First-principles data

Within PBE0-D3(BJ), the gas-phase reaction InH2(OiPr) → InH(OiPr) + H is found to have a In-H distance to the leaving ligand in the reactant of 1.715 Å, a total Wiberg-Mayer bond order to the leaving ligand of 0.91, a relaxed force constant of the bond that breaks of 193 N/m, a Bader charge on the leaving ligand in the reactant of -0.34 e and an electronic dissociation energy to unrelaxed fragments of 295 kJ/mol.